Simulation summary

orthorhombic Al4CO4(110) covered by orthorhombic SrCaSi(100) by r2SCAN+rVV10 -> work per unit area to separate the interface into two free surfaces 1.73 J m⁻², shortest film–substrate distance 2.22 Å, interface dipole Δ -1.68 eV
orthorhombic BaCl2(001) covered by rhombohedral RbLaO2(10-14) by r2SCAN+rVV10 -> work per unit area to separate the interface into two free surfaces 0.652 J m⁻², shortest film–substrate distance 2.57 Å, interface dipole Δ -1.15 eV
CsCl-type ThTe(110) covered by cubic Ir(110), fit 3 by r2SCAN+rVV10 -> work per unit area to separate the interface into two free surfaces 4.08 J m⁻², shortest film–substrate distance 2.47 Å, work function of Ir minus that of ThTe 2.40 eV
sulvanite-type Cu3VSe4(110) covered by cubic SrTiO3(110), fit 2 by r2SCAN+rVV10 -> work per unit area to separate the interface into two free surfaces 0.830 J m⁻², shortest film–substrate distance 1.90 Å, interface dipole Δ -0.220 eV
cubic Cs2PbCl6(100) covered by tetragonal Na2HgO2(001) by r2SCAN+rVV10 -> work per unit area to separate the interface into two free surfaces 0.210 J m⁻², shortest film–substrate distance 2.86 Å, interface dipole Δ -1.05 eV
monoclinic BiVO4(010) covered by tetragonal PtS(101) by r2SCAN+rVV10 -> work per unit area to separate the interface into two free surfaces 0.806 J m⁻², shortest film–substrate distance 2.10 Å, interface dipole Δ 0.0286 eV
F-43m NdPdBi(110) on I-42d CuInSe2(110) by r2SCAN+rVV10 -> work per unit area to separate the interface into two free surfaces 1.10 J m⁻², shortest film–substrate distance 2.58 Å, interface dipole Δ -0.933 eV
P21/c Ba2Bi2O5(100) on P-3m1 ZrS2(0001) by r2SCAN+rVV10 -> work per unit area to separate the interface into two free surfaces 0.624 J m⁻², shortest film–substrate distance 2.01 Å, interface dipole Δ -1.90 eV
Ni(111) on Al2O3(01−12) (corundum structure) by r2SCAN+rVV10 (remark: this method failed a lab check: a work of adhesion's change between two substrates) -> reversible work per unit area to separate the interface into two free surfaces 1.58 J m⁻², W_adh (upper limit 2 × metal surface energy) 1.58 J m⁻², contact angle 111 deg; vs measured: Ni on Al2O3: work of adhesion = 0.65 J/m² (modified sessile drop)
hexagonal WC(10-10) covered by trigonal Co2AlSi2(01-11) by r2SCAN+rVV10 -> work per unit area to separate the interface into two free surfaces 3.46 J m⁻², shortest film–substrate distance 1.85 Å, work function of Co2AlSi2 minus that of WC -0.813 eV
orthorhombic BaZnF4(010) covered by orthorhombic PdS2(001) by r2SCAN+rVV10 -> work per unit area to separate the interface into two free surfaces 0.312 J m⁻², shortest film–substrate distance 2.80 Å, interface dipole Δ 0.130 eV
chalcopyrite CaGeN2(110) covered by hexagonal Li3As(0001) by r2SCAN+rVV10 -> work per unit area to separate the interface into two free surfaces 1.14 J m⁻², shortest film–substrate distance 1.84 Å, interface dipole Δ -0.203 eV
C2/c SrAl4O7(100) on P63/mmc MoTe2(0001) by r2SCAN+rVV10 -> work per unit area to separate the interface into two free surfaces 0.323 J m⁻², shortest film–substrate distance 3.18 Å, interface dipole Δ -0.363 eV
CuZn(110) on Ta-ended TaN(10−12) (tungsten carbide structure) by r2SCAN+rVV10 -> reversible work per unit area to separate the interface into two free surfaces 3.40 J m⁻², W_adh (upper limit 2 × metal surface energy) 3.23 J m⁻², contact angle 0 deg, interfacial distance 1.78 Å
cubic SrPd2(100) covered by fcc Co(100) by r2SCAN+rVV10 -> work per unit area to separate the interface into two free surfaces 2.68 J m⁻², shortest film–substrate distance 2.49 Å, work function of Co minus that of SrPd2 0.627 eV
cubic ScPt3(100) covered by orthorhombic SrRuO3(010) by r2SCAN+rVV10 -> work per unit area to separate the interface into two free surfaces 4.15 J m⁻², shortest film–substrate distance 2.01 Å, work function of SrRuO3 minus that of ScPt3 0.200 eV
rhombohedral NaInSe2(10-14) covered by fcc Ac(100) by r2SCAN+rVV10 (remark: this method failed a lab check: work of separation) -> work per unit area to separate the interface into two free surfaces 1.56 J m⁻²
cubic BaSe(100) covered by rhombohedral SrCN2(01-12) by r2SCAN+rVV10 -> work per unit area to separate the interface into two free surfaces 0.470 J m⁻², shortest film–substrate distance 2.83 Å, interface dipole Δ -0.292 eV
orthorhombic Pt2Ge3(001) covered by body-centered tetragonal In(110) by r2SCAN+rVV10 -> work per unit area to separate the interface into two free surfaces 1.70 J m⁻², shortest film–substrate distance 2.72 Å, work function of In minus that of Pt2Ge3 -0.497 eV
Fm-3m Cs2SnCl6(110) on Pn-3m Cu2O(110) by r2SCAN+rVV10 -> work per unit area to separate the interface into two free surfaces 0.476 J m⁻², shortest film–substrate distance 2.11 Å, interface dipole Δ 0.870 eV
rhombohedral Bi2Te2Se(0001) covered by cubic GeTe(111) by r2SCAN+rVV10 -> work per unit area to separate the interface into two free surfaces 0.431 J m⁻², shortest film–substrate distance 3.19 Å, interface dipole Δ 0.154 eV
hexagonal NiAs(10-11) covered by fcc Pt(111), fit 4 by r2SCAN+rVV10 -> work per unit area to separate the interface into two free surfaces 3.13 J m⁻², shortest film–substrate distance 2.38 Å, work function of Pt minus that of NiAs 1.15 eV
hexagonal BeO(11-20) covered by zinc-blende ZnTe(110) by r2SCAN+rVV10 -> work per unit area to separate the interface into two free surfaces 0.191 J m⁻², shortest film–substrate distance 3.16 Å, interface dipole Δ 0.0666 eV
fcc Cu(100) covered by hexagonal LaCu2(0001), fit 4 by r2SCAN+rVV10 -> work per unit area to separate the interface into two free surfaces 3.02 J m⁻², shortest film–substrate distance 2.29 Å, work function of LaCu2 minus that of Cu -0.354 eV
cubic TlBr(110) covered by cubic Ca(110) by r2SCAN+rVV10 (remark: this method failed a lab check: work of separation) -> work per unit area to separate the interface into two free surfaces 1.01 J m⁻²
Fm-3m Cu(111) on Pnma SrCaSi(100) by r2SCAN+rVV10 (remark: this method failed a lab check: work of separation) -> work per unit area to separate the interface into two free surfaces 1.21 J m⁻²
Pm-3m TmTl(110) on P63/mmc PtSn(10-11) by r2SCAN+rVV10 -> work per unit area to separate the interface into two free surfaces 2.71 J m⁻², shortest film–substrate distance 2.65 Å, work function of TmTl minus that of PtSn -1.03 eV
cubic CdS(110) covered by rhombohedral CaCN2(11-20) by r2SCAN+rVV10 -> work per unit area to separate the interface into two free surfaces 0.841 J m⁻², shortest film–substrate distance 2.34 Å, interface dipole Δ -1.55 eV
orthorhombic Cu2CdGeS4(010) covered by tetragonal PtS(110), fit 2 by r2SCAN+rVV10 -> work per unit area to separate the interface into two free surfaces 0.556 J m⁻², shortest film–substrate distance 2.20 Å, interface dipole Δ 1.01 eV
β-Ba2TiO4(10-1) covered by orthorhombic YF3(010) by r2SCAN+rVV10 -> work per unit area to separate the interface into two free surfaces 1.08 J m⁻², shortest film–substrate distance 2.14 Å, interface dipole Δ 1.63 eV
cubic AuZn(100) covered by hexagonal PdTe(10-10) by r2SCAN+rVV10 -> work per unit area to separate the interface into two free surfaces 1.43 J m⁻², shortest film–substrate distance 2.53 Å, work function of PdTe minus that of AuZn 0.593 eV
tetragonal SnO2(101) covered by hexagonal K3As(0001) by r2SCAN+rVV10 -> work per unit area to separate the interface into two free surfaces 1.06 J m⁻², shortest film–substrate distance 2.59 Å, interface dipole Δ -3.38 eV